First-principles data

HSE06+BSE predicts that SnPb2SiO8 in Immm (keeping the SnGe2SiO8 lattice) has a refractive index at λ = 589 nm from the Bethe–Salpeter equation of 2.023.
PET-OMat-S (machine-learned potential) predicts that Ca4N2ClI in P-6m2 (-1% uniaxial strain parallel to [11-20]) has a lowest zone-center optical phonon frequency (negative if imaginary) of 60.54 cm^-1.
PBEsol predicts that Zn4SnGeO8 in C2/m has an E_f of -1.50 eV/atom.
HSE06 gives B2 WMo a mean density of states in a window of roughly ±0.2 eV centred on E_F of 0.422 states/eV per atom and a ⟨v_F⟩ of 6.520 10⁵ m/s.
HSE06 predicts that Sn2Bi2STe4 in R3m (on the lattice of Ge2Bi2STe4) (remark: doubtful: the gap is so narrow that the bands may be crossed or inverted) has a theoretical direct band gap of 0.544 eV.
r2SCAN predicts that TiRuNiAl in P4mm has an incompressibility of 200 GPa.
MS-B86bl predicts that Y3BiO in Pm-3m has a cell volume per atom of 22.4 Å³ per atom.
r2SCAN predicts that YScAl2N4 in P2/m ((001) plane strained biaxially by +3.6%, remaining dimensions unchanged) has an energy relative to the unstrained structure of 44.11 meV atom⁻¹ and a mean in-plane stress σ_∥ (positive = tensile) of 17.40 GPa.
RS-DDH gives O1-NiO2 in P-3m1 (+3% shear strain between [11-20] and [0001]) a theoretical band-gap energy of 2.39 eV.
rVV10+SOC predicts that Lu6AlGaN2 in Fm-3m (keeping the Sc6AlGaN2 lattice) has a mean density of states in a window of roughly ±0.2 eV centred on E_F of 0.311 states/eV per atom.
LAK gives MgScCu4 in F-43m (-1% uniaxial strain parallel to [111]) a mean density of states in a window of roughly ±0.2 eV centred on E_F of 0.481 states/eV per atom.
LDA gives MoN2F4 in P-1 (+1.6% uniaxial strain along [100], other dimensions held) a largest on-site spin moment of 0.966 μB.
HSE06 predicts that BeHg3S2Se2 in Fmm2 (-2% biaxial strain in the (001) plane) has a largest Be–ligand distance in the first coordination shell of 2.260 Å and a perpendicular strain ε_⊥ along the (001) normal of 2.540 %.
MS0 gives VNiPt2 in P4/mmm a net spin moment of 0.47 μB/atom.
PET-OMat-S (machine-learned potential) gives HfTiAu2 in P4mm (external pressure of 10 GPa) (remark: without LO-TO splitting) a highest optical phonon frequency at Γ of 268 cm^-1.
PBEsol predicts that Zr3N2O3 in Cmcm has a theoretical band-gap energy of 2.78 eV.